reaction Ru(C6H6)* → Ru(cyclo[CCHCHCHCHCH])* + H* on Ru(0001) by optB88-vdW//rev-vdW-DF2 (remark: this method puts whole depositions too far uphill) -> surface reaction energy ΔE, each adsorbate in its own cell 0.00 eV
bare (110) face of tungsten, bis(ethylbenzene)molybdenum adsorbed on a full inhibitor layer of butylphosphonic acid (bound by BuPO3H2 → PC4H10O3* + ½ H2; 5.4 per nm²), 1.48 nm² cell, gas at 10 Pa by transition-state theory on r²SCAN+rVV10 (remark: not checked against measurements; with estimated vibrations) -> log10(θ) at adsorption-desorption equilibrium for the intact molecule, 250 °C, reactions ignored -9.2
bare (0001) surface of α-Al2O3, reacted SiMe3(OMe) (split into C3H9OSi (on Al and O) and CH3 (on Al)), coverage 0.73 per nm² by r²SCAN on r²SCAN+rVV10 geometries (remark: other products may be lower) -> ΔE_vac relative to the adsorbate-free surface -0.34 eV
InPdY in No. 189, r2SCAN structure by r²SCAN + SOC -> mean Fermi velocity vF 4.62 ×10⁵ m/s
bare (100) surface of TiN, ordered monolayer of the thiol C18H38S (R-SH → RS* + ½ H2, R = octadecyl) by BEEF-vdW on rev-vdW-DF2 geometries (remark: not checked against measurements; a small difference, which magnifies errors) -> ΔE_rxn per additional molecule for a coverage change from 3.20 to 3.74 nm⁻² (exothermic if negative) -2.6 eV, ΔE_rxn per additional molecule for a coverage change from 3.74 to 4.48 nm⁻² (exothermic if negative) -1.6 eV
gas-phase dissociative electron attachment e⁻ + Ta(NEt)I3 → TaI3 + NEt⁻ by r²SCAN-D4//ωB97X-D3(BJ) (remark: not checked against measurements; a ground state's spin is unsure) -> minimum energy thermochemically required for the reaction at 0 K 5.88 eV
ZnGaInO4 in No. 10, defect pair of a vacant In site and a Sn dopant on an In site, Ga and Zn ordered in rows, charge -1, spin 1/2, on the In site with 6 O at a mean 2.19 Å and the In site with 6 O at a mean 2.19 Å, about C1 symmetry by PBEsol on HSE06 geometries -> total net spin on gallium atoms 0.00 electrons, total net spin on indium atoms -0.01 electrons, total net spin on oxygen atoms 0.95 electrons, total net spin on tin atoms 0.00 electrons, total net spin on zinc atoms 0.06 electrons
amorphous oxide of Ga and Zn in the atomic ratio 2:1, Zn atom (bonded to 5 O; 3.71 Å from the defect) at an O vacancy holding one H (charge +1; as H on metal; the missing O was bonded to 2 Ga and 1 Zn; nearest metals Ga at 1.8 Å, Zn at 2.2 Å, Ga at 2.8 Å, Ga at 3.1 Å and Ga at 3.3 Å) by DFT (r2SCAN) (remark: not checked against measurements; a learned potential made the glass; without the cell's charged background, about 0.2 eV higher per unit of positive charge; with the core hole its sign may differ) -> initial-state ΔBE(Zn 1s) vs. the Zn mean in the defect-free film 0.19 eV, Zn 1s binding energy shift in the initial-state approximation, relative to the same atom without the defect -0.09 eV
the gas-phase dissociation SnCl2(OH) → SnCl2 + OH by PBE0-D3(BJ)//ωB97X-D3(BJ) (remark: not checked against measurements) -> bond cleavage energy at 0 K 1.82 eV
process SOBr(g) + e⁻ → SO(g) + Br⁺(g) + 2e⁻ by ωB97M-V//ωB97X-D3(BJ) (remark: not checked against measurements) -> minimum energy thermochemically required for the reaction at 0 K 13.44 eV
Si-terminated tetragonal WSi2(112) with Hf substituted for one first-layer Si atom by RPBE on rescaled rev-vdW-DF2 geometries (remark: the same calculation in rev-vdW-DF2 missed its lab check on pure metals) -> substitutional formation energy E_form (Hf supplied by solid hafnium, Si removed to solid silicon) -0.09 eV, impurity segregation energy, E(this site) − E(same site type 4.4 Å deep) -1.37 eV
bilayer of GaSe-type In2SSe (Se-In-In-S from the bottom) on InSe sliding from AbbA BaaB to AbbA CbbC stacking, sites lettered from the bottom, anions in capitals, strained to a common lattice by rev-vdW-DF2 (remark: not checked against measurements) -> unit-cell parameter 3.995 Å, change in electrostatic potential difference across the slab (vacuum above minus vacuum below) -0.5 mV, half the magnitude of the change in 2D out-of-plane polarization on switching 0.002 pC/m
Si_Ga defect in a free-standing GaSe monolayer by dielectric-dependent range-separated hybrid r²SCAN (remark: such values missed their lab check) -> (+/-) level relative to the valence band maximum 2.58 eV, (+/-) level's depth below the conduction band minimum 1.16 eV, ε(+1/-1) − E_vac -4.21 eV
GaAs, defect pair of a vacant As site and a Si dopant on an As site, charge 0, atom: Ga with 1 Si at 2.34 Å and 2 As at 2.42 Å, 2.3 Å from the defect by r²SCAN ΔSCF (remark: such values missed their lab check, which had only other elements; one k-point can split like atoms by about 0.3 eV) -> Ga 2p core-level shift relative to the perfect crystal -0.02 eV, Ga 2p initial-state CLS vs. defect-free bulk 0.14 eV, core-hole screening component of the gallium 2p XPS chemical shift vs. the defect-free crystal -0.16 eV
decomposition of surface-bound CCHCHCHC to surface-bound CCHCHCC and hydrogen adatom on Rh(211) by rev-vdW-DF2 (remark: not checked against measurements) -> surface reaction energy ΔE, each adsorbate in its own cell 0.41 eV
WCl5 adsorbate on hexagonal La2O3(0001) bearing 10.0 OH per nm² from hydroxylation, coverage 0.83 per nm², intact by rev-vdW-DF2//r²SCAN+rVV10 (remark: not checked against measurements; one of several forms of this termination; the surface is metastable, as it has a lower form; a bond of the surface opens) -> adsorbate binding energy Eb (more negative = stronger binding) -4.11 eV
(Ga + Sb)-doped rutile TiO2 (8-f.u. cell, Ti sites substituted with 4 Ga and 4 Sb), lowest arrangement found, stress-free, space group P-421m, the ideal rutile cell's axes a ≤ b, single domain at 0 K and fixed strain by DFT (LDA) (remark: the same calculation in r2SCAN+rVV10 missed its lab check; undoped rutile TiO2 comes out much too soft) -> large-signal εr (E ∥ b, ±1 MV/cm) 13.6, field-induced polarization along b at 1 MV/cm 1.12 μC/cm2, stored energy density at 1 MV/cm along the b axis 0.56 J/cm³
loss of one Br atom from adsorbed AlBr2I to the Al/Sc-terminated Al3Sc(111) surface, leaving AlBrI* and Br* by rev-vdW-DF2 (remark: this method missed its lab check) -> ETS − EIS, with the adsorbed reactant as initial state 0.23 eV, apparent activation energy relative to the gas-phase reactant -2.04 eV
reaction of MoO2Br2 with H2O2 to form MoO2(OOH)Br and HBr in the gas phase by transition-state theory with Eckart tunneling on ωB97M-V//ωB97X-D3(BJ) (remark: this method missed its lab check on rates) -> log₁₀ of the rate coefficient in cm³ molecule⁻¹ s⁻¹ at 100 °C in the high-pressure limit -21.0, log₁₀ of the rate coefficient in cm³ molecule⁻¹ s⁻¹ at 200 °C in the high-pressure limit -19.7, log₁₀ of the rate coefficient in cm³ molecule⁻¹ s⁻¹ at 300 °C in the high-pressure limit -18.8, log₁₀ of the rate coefficient in cm³ molecule⁻¹ s⁻¹ at 400 °C in the high-pressure limit -18.2
Al2Ca3Ge2 in No. 71, r2SCAN structure, axes a < b < c by LAK + Boltzmann transport with a constant mean free path (remark: the same calculation in r2SCAN missed its lab check; so anisotropic that a polycrystal's value can lie far from the mean) -> Hall carrier density at 295 K from the absolute value of the average Hall coefficient 2.64 ×10²² cm⁻³, Hall mobility per nanometre of carrier mean free path (T = 295 K) 0.620 cm2/V·s
anion dissociation (Co(O)H⁻ → CoH + O⁻, gas phase) by ωB97M-V//ωB97X-D3(BJ) (remark: not checked against measurements; unsure, as CCSD(T) disagrees) -> dissociation energy (T = 0 K) 4.59 eV
zinc-blende GeSi in No. 216, Fe dopant on a Ge site, with the pure elements as reservoirs by r²SCAN with HSE06 band edges (remark: not checked against measurements) -> ΔHf (EF = E_VBM + Eg/2) 2.37 eV, preferred defect charge q with the electron chemical potential at mid-gap 0.00 e
gallium grain-boundary diffusion along the CSL Σ5 (310)[001] symmetric tilt boundary in face-centred cubic gold by DFT (r2SCAN) (remark: this method missed its lab check) -> Em(Ga_Au–V_Au) along [001] 0.38 eV, Em(Ga_Au–V_Au) along [1-30] 0.38 eV, Ga interstitial(cy) migration barrier along [001] 0.31 eV, Ga interstitial(cy) migration barrier along [1-30] 0.51 eV
Tl2Pd3Se2 in No. 166, r2SCAN structure by LAK + Boltzmann transport with a constant mean free path (remark: the same calculation in r2SCAN missed its lab check) -> normal Hall coefficient at 295 K (low field along a, negative for n-type conduction) -0.684 ×10⁻¹⁰ m³/C, ordinary weak-field Hall coefficient at 295 K with the field along the c axis (negative for electron-like carriers) -2.75 ×10⁻¹⁰ m³/C, directionally averaged low-field Hall coefficient R0 at T = 295 K -1.37 ×10⁻¹⁰ m³/C